Computed values

Within DFT (r2SCAN), Sr2LaMn3O9 [C2/m, monoclinic] is found to have a magnetization M of 0.7 μB per atom. A two-dimensional crystal of VSe2 was studied in DFT (r2SCAN) (remark: doubtful), where its magnetization M equals 0.4 μB per atom. Fe2Co4InSi [R-3m, rhombohedral] was studied in DFT-PBE, where its magnetization M equals 1.3 μB per atom. Within DFT (LDA), YZrFe2Co2 [Imm2] is found to have a magnetization M of 0.7 μB per atom.